First-principles data

non-crystalline InGaZnO4, In atom (neighbours O at 2.13, 2.16, 2.17, 2.23, 2.26 and 2.36 Å; nearest metal Zn at 3.14 Å; 3.94 Å from the defect) at an O vacancy (charge +1; the missing O was bonded to 2 Ga and 1 Zn; nearest metals Ga at 1.7 Å, Ga at 1.8 Å, Zn at 2.0 Å, In at 3.7 Å and Zn at 3.8 Å) by LAK on r2SCAN geometries (remark: a learned potential made the glass; this form is never the stable one in HSE06) => s-like net spin within the atom's PAW radius 0.009 electrons, on-site p spin magnetisation within the PAW radius 0.007 electrons, net spin of d character in the atom's projector augmented-wave sphere 0.003 electrons
(101) face of α-cristobalite (SiO2) bearing 4.9 single silanols (≡Si–OH) per square nanometre, reaction O-SiHMe2* + H → O-SiHMe(CH2)* + H2 (hydrogen abstraction by a radical; following O-H* + SiH2Me2 → O-SiHMe2* + H2; the grafted Si is bonded to one O of the surface), 1.63 nm² supercell by HSE06-D3(BJ)//r2SCAN+rVV10 with a ωB97M-V cluster correction (remark: not checked against measurements) => activation energy Ea measured from the adsorbed state 0.54 eV, ETS relative to the separated reactants 0.50 eV, reverse activation barrier Ea,r with respect to the adsorbed products 0.52 eV, overall energy barrier including desorption (largest rise from any state to a subsequent one) 0.54 eV
β-ZrF4(100) with one added ZrF4 unit, ligand transfer F* + Hhfac → hfac* + HF, which hands hfac to the added Zr atom (originally bonded to 6 F), 1.54 nm² cell by r2SCAN+rVV10 => product-state length of the new O-Zr bond 2.15 Å
the reaction Al(N(CH3)2)(dmap)* → Al(dmap)* + N(CH3)2* on Al/Ni-terminated NiAl(110), dmap: 1-dimethylamino-2-propoxide by optB88-vdW//rev-vdW-DF2 (remark: this method puts whole depositions too far uphill) => reaction energy E_rxn, non-interacting separate adsorbates 0.97 eV
reaction cyclo[C(CH(CH3)2)CHCH2C(CH3)CHCH]* → cymene* + H* on Ru(10-15), cymene: p-cymene by RPBE//rev-vdW-DF2 => forward activation barrier from the adsorbed reactant 0.43 eV
organosilicate glass (SiCOH) with one methyl group to each Si (modelled as Si22C22O33H66), one Ar atom by rev-vdW-DF2 on r2SCAN+rVV10 geometries (remark: not checked against measurements; the glass is a bond-switching model) => binding energy at the deepest site in the host (free gas as zero, negative if bound, median across 5 cells) -0.16 eV
aqueous conversion of [Zn(H2PO4)2(H2O)3] (trigonal bipyramidal, singlet, ligand bound by 2 phosphoryl O, protonated at phosphoryl O ×4) to [Zn(H2PO4)2(H2O)4] (octahedral, singlet, ligand bound by 2 phosphoryl O, protonated at phosphoryl O ×4), balanced by liquid water; ligand, in any protonation state: phosphate by ωB97M-V/SMD//B3LYP-D4 with no outer waters (remark: not checked against measurements) => ΔG⦵ at 25 °C 1.5 kJ mol⁻¹
cubic Rh (Fm-3m, No. 225), (335) slab, unreconstructed (111) vicinal by r2SCAN+rVV10 on rescaled PBEsol geometries (remark: not checked against measurements) => vacuum work function 4.99 eV [expt.: Rh (Fm-3m): work function 4.76 eV]
hydroxyl-covered monoclinic HfO2(-111) with OH densities of 2.3 nm⁻² (terminal) and 2.3 nm⁻² (bridging), surface O atom (bonded to Hf, and to Hf of the adsorbate; level with the adsorbate-free surface's top heavy atom) beside the adsorbed product of the step O-H* + O-Hf(NEtMe)3* → (O)2Hf(NEtMe)2* + HNEtMe (earlier: Hf(NEtMe)4 binds at O-H and loses NEtMe as HNEtMe), θ = 0.76 nm⁻² by HSE06 ΔSCF on r2SCAN+rVV10 geometries (remark: its lab check passed, but had no case like this; the product may have lower forms) => binding energy Eb of the oxygen 1s level with respect to the vacuum level of the surface without adsorbates (calibrated to one measured line) 534.56 eV, O 1s binding energy shift relative to the substrate peak -0.63 eV
a single Ru adatom on Mo(110) with Si in a quarter of its top layer by r2SCAN+rVV10 (remark: not checked against measurements; the added element's arrangement is assumed) => activation energy for adatom hopping along the easiest direction 0.969 eV, activation energy for adatom exchange with a surface atom 0.841 eV
Si, interstitial Al (Al_i), q = +1, defect density 1×10²⁰ cm⁻³, without phonon-carrier scattering by PBEsol (partly with r2SCAN force constants) + T-matrix and Boltzmann transport (remark: the same calculation in r2SCAN missed its lab check on dopants that give free carriers; from a small supercell, whose images affect the defect strongly) => average inverse relaxation time for phonon-defect scattering at 1 THz (force-constant change ΔK only) 0.025 ns⁻¹, average inverse relaxation time for phonon-defect scattering at 1.5 THz (force-constant change ΔK only) 0.13 ns⁻¹, average inverse relaxation time for phonon-defect scattering at 2 THz (force-constant change ΔK only) 0.55 ns⁻¹, average inverse relaxation time for phonon-defect scattering at 3 THz (force-constant change ΔK only) 20 ns⁻¹, average inverse relaxation time for phonon-defect scattering at 4 THz (force-constant change ΔK only) 50 ns⁻¹, average inverse relaxation time for phonon-defect scattering at 6 THz (force-constant change ΔK only) 53 ns⁻¹
freestanding (110)-oriented Hf0.5Zr0.5O2 thin film 8 cation layers thick, cut from the ferroelectric orthorhombic Pca2_1 phase, polar c axis, alternating Hf and Zr planes, under -1.5% biaxial strain, clean surfaces by r2SCAN+rVV10 (remark: not checked against measurements; the k-mesh can miss a band edge) => bulk-referenced electron affinity (average of the two surfaces) 1.52 eV
a-InGaZnO (In:Ga:Zn = 1:2:1), Zn atom (bonded to 4 O; 3.41 Å from the defect) at interstitial H (charge -1; as H on metal; nearest metals Zn at 1.5 Å, Ga at 2.1 Å, In at 3.3 Å, Zn at 3.4 Å and Ga at 3.5 Å) by r²SCAN (remark: such values missed their lab check; a learned potential made the glass; usually not the lowest form at this charge; includes a lasting rearrangement of the glass) => C_Q(⁶⁷Zn) 28.2 MHz, quadrupole asymmetry parameter η 0.54
bare copper(111), reaction C4H9S* → C4H9* + S* at a full inhibitor layer of butanethiol (bound by BuSH → C4H9S* + ½ H2; 6.1 per nm²), 1.48 nm² supercell by optB88-vdW//r2SCAN+rVV10 (remark: r2SCAN+rVV10 missed its lab check on layers' densities and losses) => kinetic barrier 1.41 eV
monoclinic As2Se3 (C2/m, No. 12), interstitial Mg (Mg_i), chemical potentials referenced to the elemental phases by HSE (remark: a lower state may be missing; not checked against measurements) => midgap formation energy -1.53 eV, most stable charge state with the Fermi level at midgap 2 e, formation energy in the +2 charge state with the Fermi level at the valence band maximum -2.56 eV, formation energy in the 0 charge state with the Fermi level at the valence band maximum -0.66 eV
cubic diamond (C), diffusion of interstitial Au, path: the lowest for long-range travel, charge -1 by GGA-PBEsol (remark: the same calculation in r2SCAN missed its lab check) => migration volume (positive if pressure raises the barrier) 1.2 Å³, rate of change of the diffusion barrier with equibiaxial tensile strain in the (001) plane, lowest value over orientations -113 meV/%, rate of change of the diffusion barrier with equibiaxial tensile strain in the (001) plane, highest value over orientations -3 meV/%, minimum strain derivative of the migration barrier over orientations, uniaxial stress along [110] (tensile strain positive) -413 meV/%, max. dE_m/dε over orientations (uniaxial stress ∥ [110], tensile ε > 0) 359 meV/%
layered hexagonal (held flat) Ga0.75Sc0.25N with B on 2.08% of the cation sites, stress-free, one quasi-random Ga35Sc12BN48 cell by r²SCAN (remark: not checked against measurements) => a-axis lattice parameter 3.393 Å, unit-cell dimension along the c axis 4.646 Å
hexagonal Hg3Li (P63/mmc, No. 194), structure optimized with r2SCAN by LAK => G/A (ballistic) across (0001) 0.604 ×10¹⁵ S/m², G/A (ballistic) across (10-10) 0.478 ×10¹⁵ S/m², G/A (ballistic) across (11-20) 0.495 ×10¹⁵ S/m², G/A (ballistic) across (10-11) 0.576 ×10¹⁵ S/m²
a-InGaZnO (In:Ga:Zn = 3:1:1), O atom (bonded to 4 In; 3.47 Å from the defect) at an O vacancy (charge +2; the missing O was bonded to 2 In and 2 Zn; nearest metals In at 2.0 Å, Zn at 2.3 Å, Zn at 2.3 Å, In at 3.0 Å and Zn at 3.4 Å) by r²SCAN (remark: such values missed their lab check; a learned potential made the glass; includes a lasting rearrangement of the glass) => ¹⁷O C_Q -2.79 MHz, quadrupole asymmetry parameter η 0.59
Br/Ir(111) with 15.7 Br atoms nm⁻² adsorbed on the originally clean surface, 0.76 nm² surface cell by r2SCAN+rVV10 (remark: a rebuilt layer, which a real surface needn't reach; from a provisional projection) => back-bond strength as mean ICOHP before modification, Ir–Ir bonds that stay intact at surface Ir bonding to 1 added Br -1.53 eV, final-state average ICOHP of the unbroken back bonds to Ir of surface Ir atoms having 1 added Br neighbours -1.55 eV
amorphous Al2O3 with 7.2 OH per nm², reaction MoCp2H2 → MoH(C5H5)2* + H* (MoCp2H2 = bis(cyclopentadienyl)dihydridomolybdenum), 1.11 nm² cell by HSE06-D3(BJ)//r2SCAN+rVV10 (remark: not checked against measurements; one patch of a glass that a learned potential made; the slab has a lower form) => energy change of reaction from isolated reactants to adsorbed products 0.79 eV
fluorinated beta-Ga2O3(010), 11.6 F/nm², top Ga atom (originally bonded to 3 F and 2 O) carrying 1 py (py = pyridine), 1.37 nm² surface cell by r2SCAN+rVV10 (remark: the surface is metastable, as it has a lower form) => QTAIM charge of the Ga atom 2.05 e, total Bader charge on the ligands 0.24 e, outward relaxation of the Ga atom 0.19 Å, length of the shortest bond between Ga and a surface atom 1.89 Å, number of surface atoms still bonded to the Ga atom 5